First-principles data

formula, space group, case, functional, remark, result
gas-phase dissociative electron attachment e⁻ + Zr(OiPr) → Zr⁻ + OiPr, -, -, B2GP-PLYP-D3(BJ)//ωB97X-D3(BJ), not checked against measurements; spin-contaminated; an atom's spin-orbit lowering may be too small, thermochemical threshold energy at 0 K 4.76 eV
pair of neutral Mn and In atoms in vacuum, -, "lowest state identified, spin-unrestricted SCF", scalar-relativistic r2SCAN, -, net number of unpaired spins (0.8 Å apart) 0.00; net number of unpaired spins (1 Å apart) 4; net number of unpaired spins (1.1 Å apart) 4
"dehydrated a-SiO2 surface carrying free OH groups (1.4 per nm²) alongside strained, exposed Si atoms", -, "C atom (bonded to 3 F and C) of intact adsorbed CF3COOH, coverage = 0.69/nm2", r2SCAN ΔSCF on r2SCAN+rVV10 geometries, "its lab check passed, but had no case like this; one small patch, and a learned potential made the glass; the surface is metastable, as it has a lower form; at best metastable, as a reacted form is lower; less sure, as electrons probably drifted into a level that the hole pulls down", "core-level C 1s binding energy (from the vacuum level of the adsorbate-free surface, calibrated to one measured line) 299.82 eV"
amorphous InGaZnO4 of low density (5.53 g/cm³), -, hydroxyl's O at interstitial H (charge -1; with two electrons trapped on metals), HSE06 on r2SCAN geometries, such values missed their lab check; a learned potential made the glass; some sites may ionize in a larger cell; some sites aren't minima in HSE06; most sites include a lasting rearrangement of the glass; most sites are probably less stable than at charge +1, "size of the quadrupole coupling C_Q of ¹⁷O (mean over the 3 sites where it's bonded to 3 In) 5.33 MHz; size of the quadrupole coupling C_Q of ¹⁷O (mean over the 4 sites where it's bonded to 1 In and 1 Ga) 6.46 MHz; size of the quadrupole coupling C_Q of ¹⁷O (mean over the 3 sites where it's bonded to 1 In, 1 Ga and 1 Zn) 5.45 MHz; size of the quadrupole coupling C_Q of ¹⁷O (mean over the 3 sites where it's bonded to 1 In and 1 Zn) 5.83 MHz"
pristine Ru(0001), -, "ordered monolayer of the thiol C4H10S (R-SH → RS* + ½ H2, R = butyl), areal density 3.97 nm⁻², 1-molecule supercell", rev-vdW-DF2, not checked against measurements, "reaction energy per molecule (from the uncoated surface and the gas, negative if favourable) -2.42 eV; reaction energy per area (from the uncoated surface and the gas, negative if favourable) -9.6 eV/nm²; work function of the uncoated surface 5.36 eV"
"a-Al2O3 with chemisorbed Ru(EtCp) (OH: 7.2 nm⁻², bound through O, formed from Ru(EtCp)2 + O-H* with EtCpH released)", -, "reaction Ru(EtCp)* + H2 → RuH(EtCp)* + H* (with that H on an atom that held the fragment), 1.11 nm² supercell, gas pressure 10 Pa", transition-state theory on ωB97M-V//r2SCAN+rVV10, not checked against measurements; one patch of a glass that a learned potential made; the slab has a lower form, log10 of the reverse rate constant in s⁻¹ (250 °C) 6.8
a-InGaZnO (In:Ga:Zn = 3:2:1), -, "O atom (bonded to 1 In, 1 Ga and 1 Zn at 1.82 to 2.13 Å), melt-quench model no. 2, without defects", LAK on r2SCAN geometries, such values missed their lab check; a learned potential made the glass, quadrupole coupling C_Q of ¹⁷O 4.82 MHz
"1,2,4-triazole adsorbed on Mo(110), with half a layer of O in threefold hollows (2×1)", -, "molecular adsorbate, areal density 0.89 nm⁻²", rev-vdW-DF2, not checked against measurements, adsorption energy (negative if bound) -1.23 eV
the gas-phase reaction ZnMe(NCO) → ZnMe + NCO, -, -, PBE0-D3(BJ), -, Zn-N distance to the leaving ligand in the reactant 1.793 Å; total Wiberg-Mayer bond order to the leaving ligand 0.34; relaxed force constant of the bond that breaks 294 N/m; Bader charge on the leaving ligand in the reactant -0.68 e; electronic dissociation energy to unrelaxed fragments 457 kJ/mol
"freestanding ZrO2 membrane with (101) faces and 8 cation layers, derived from the polar oIII polymorph (Pca2_1)", -, "polar c axis, coverage of 3 NH3 per 37 Å² on each face", r2SCAN on r2SCAN+rVV10 geometries, not checked against measurements; it may have no barrier to the lower form; sensitive to the arrangement of H; only metastable, vacuum level at the polarization's positive face minus that at its negative face -1.87 eV
"2×1-reconstructed Ge(001), otherwise H-terminated", -, "reaction AsH3(g) → AsH2* + H* (dissociative adsorption) at the two atoms of one dimer (bare Ge and bare Ge), slab model with a 2.56 nm² lateral cell", HSE06-D3(BJ)//r2SCAN+rVV10 with a ωB97M-V cluster correction, not checked against measurements, adsorption energy before reaction (negative if bound) -0.83 eV; reaction energy (from the separated reactants to the product) -2.01 eV
vacancy-compensated Sn-doped rocksalt Zn0.67Mg0.33O (Sn on 2.08% and vacancies on 2.08% of all cation sites), -, "σ = 0, single SQS configuration, Zn30Mg16SnO48", r2SCAN+rVV10, not checked against measurements, lattice constant a 4.242 Å
zinc telluride, F-43m, "slip by 1/2[1-10] on the (111) plane, cut through the narrowly spaced double layer, i.e. the glide set", PBEsol on r2SCAN geometries, not checked against measurements, unstable stacking fault energy (also relaxed sideways) 661 mJ/m²
molybdenum hemicarbide, Pbcn, Al_Mo, r²SCAN, not checked against measurements, solution energy (against bulk Al and bulk Mo) 0.36 eV
"hexafluoroacetylacetone (enol) adsorbed on hydroxylated wurtzite ZnO(10-10), with 3.0 terminal OH, 3.0 bridging OH and 3.0 H2O per nm²", -, "molecular adsorbate, areal density 0.75 nm⁻²", ωB97M-V//r2SCAN+rVV10, "not checked against measurements; at best metastable, as a reacted form is lower in r2SCAN+rVV10", adsorption energy (negative if bound) -0.72 eV
gaseous PF4, -, name: phosphorus tetrafluoride, ωB97M-V//ωB97X-D3(BJ), -, F 2p share of the extra electron's orbital in the relaxed anion 41 %; P 3s share of the extra electron's orbital in the relaxed anion 31 %; P 3p share of the extra electron's orbital in the relaxed anion 24 %; share of the extra electron's orbital in the relaxed anion that lies outside the free atoms' occupied shells 5 %; root-mean-square radius of the extra electron's orbital in the relaxed anion 1.6 Å